First-principles data

At the rev-vdW-DF2 level, the band of the rock of CH2 bonded to C and N (mixed with the rock of CH3 bonded to C; one mode per cell) at the reacting site before the step (O)2Hf(NEtMe)2* + H2O → (O)2Hf(NEtMe)(OH)* + HNEtMe (earlier: Hf(NEtMe)4 binds at O-H and loses NEtMe as HNEtMe, then the grafted group loses NEtMe as HNEtMe to another O-H) on OH-terminated amorphous SiO2 (4.1 OH nm⁻²) (slab model with a cell area of 1.5 nm²) (remark: not checked against measurements; one small patch, and a learned potential made the glass) shows an out-of-plane IR intensity per cell of 0.2 km/mol.

According to rev-vdW-DF2, the band of the symmetric C-H stretch of CH3 bonded to Si (3 modes per cell) at the reacting site after the step SiMe3(NMe2) → SiMe3* + NMe2* on Mo(110), with half a layer of O in threefold hollows (2×1) (1.1 nm² cell) (remark: not checked against measurements; the product may have lower forms) has an out-of-plane IR intensity per cell of 6.2 km/mol.

At the DFT-PBEsol level, the band of the Ge-Si stretch of SiH2 bonded to Cl and Ge (one mode per cell) at the reacting site after the step SiH2Cl2(g) → SiH2Cl* + Cl* (at two bonded surface atoms (bare Si and bare Ge)) on otherwise H-covered Si(110) (1.3 nm² cell) (remark: not checked against measurements; the product may have lower forms; less sure, as it couples to atoms that were held; rough, from few k-points) shows an infrared intensity per cell, sum of the two in-plane polarizations of 0.9 km/mol.

At the DFT-PBEsol level, the band of the bend of OH bonded to Ga and Ti (the higher in wavenumber of 2 such; one mode per cell) at the reacting site after the step O-H* + TiCl4 → O-TiCl3* + HCl on OH-terminated amorphous InGaZnO4 (6.9 OH nm⁻²) (slab model with a cell area of 1.2 nm²) (remark: not checked against measurements; one small patch, and a learned potential made the glass; the product may have lower forms) shows an out-of-plane IR intensity per cell of 80 km/mol.

According to rev-vdW-DF2, the band of the antisymmetric N-H stretch of weakly hydrogen-bonded NH2 bonded to Si (one mode per cell) at the reacting site after the step N-H* + Si(nPr)(OMe)3 → N-Si(nPr)(OMe)2* + MeOH on (0001) surface of β-Si3N4 bearing 6.0 NH2 and 6.0 NH per square nanometer (slab model with a cell area of 1.5 nm²) (remark: not checked against measurements; the product may have lower forms) has an out-of-plane IR intensity per cell of 6.5 km/mol.

At the DFT-PBEsol level, the band of the bend of OH bonded to two Hf (the higher in wavenumber of 2 such; one mode per cell) at the reacting site before the step O-HfCl3* + H2O → O-HfCl2(OH)* + HCl (earlier: HfCl4 binds at O-H and loses Cl as HCl) on hydroxylated monoclinic HfO2(-111), with 2.3 terminal OH and 2.3 bridging OH per nm² (1.3 nm² cell) (remark: not checked against measurements; rough, from few k-points) shows an infrared intensity per cell, sum of the two in-plane polarizations of 230 km/mol.

According to rev-vdW-DF2, the band of the symmetric Ru-B stretch of B bonded to three Ru (one mode per cell) at the reacting site after the step BH3 → BH2* + H* on clean Ru(0001) (slab model with a cell area of 1.0 nm²) (remark: not checked against measurements; the product may have lower forms) has an out-of-plane IR intensity per cell of 0.0 km/mol.

At the DFT-PBEsol level, the band of the antisymmetric C-H stretch of CH3 bonded to C (2 modes per cell) at the reacting site after the step Ru(EtCp)2 → C14H17Ru* + H* (Ru(EtCp)2 dissociates at a C-H bond of an ethyl's CH3) on Ir(111)-(2×2)-O (fcc hollow, 1/4 ML) (slab model with a cell area of 1.0 nm²) (remark: not checked against measurements; the product may have lower forms) shows an out-of-plane IR intensity per cell of 1.9 km/mol.

According to DFT-PBEsol, the band of the antisymmetric C-H stretch of CH3 bonded to Si (6 modes per cell) at the reacting site before the step O-SiMe3* + ZnEt2 → O-ZnEt* + SiMe3Et (earlier: SiMe3(NMe2) binds at O-H and loses NMe2 as HNMe2) on hydroxylated (0001) surface of α-Al2O3 at a bridging OH coverage of 15.3 nm⁻² (slab model with a cell area of 1.4 nm²) (remark: not checked against measurements) has an out-of-plane IR intensity per cell of 20 km/mol.

According to rev-vdW-DF2, the band of the scissor of CH2 bonded to C and Ru (mixed with the C-C stretch of CH2 bonded to C and Ru; 2 modes per cell) at the reacting site after the step Ru(dmbd)(CO)3 → Ru(dmbd)(CO)2* + CO* (dmbd = 2,3-dimethylbutadiene) on bare W(110) (1.1 nm² cell) (remark: not checked against measurements; the product may have lower forms) has an out-of-plane IR intensity per cell of 0.5 km/mol.

At the r²SCAN+rVV10 level, the band of the Rh-H stretch of RhH bonded to 9 Rh and Si (one mode per cell) at the reacting site before the step SiH2Cl* → SiH2* + Cl* (earlier: SiH2Cl2 dissociates at its bond to Cl) on clean Rh(111) (slab model with a cell area of 1.0 nm²) (remark: not checked against measurements) shows an out-of-plane IR intensity per cell of 3.9 km/mol.

According to DFT-PBEsol, the band of the in-plane vibration of H bonded to three Co (the 2nd highest in wavenumber of 4 such; 19 modes per cell) on Co(0001), with a full layer of H in fcc hollows (slab model with a cell area of 0.8 nm²) (remark: not checked against measurements) has an out-of-plane IR intensity per cell of 0.0 km/mol.